DFT results

Bi<sub>2</sub>Mg<sub>5</sub>Te<sub>2</sub> (P4<sub>2</sub>/nmc, no. 137) was studied in hybrid DFT (HSE06), where its calculated min. direct gap equals 1.28 eV and its bandgap calculated with spin–orbit coupling (SOC) equals 1.02 eV.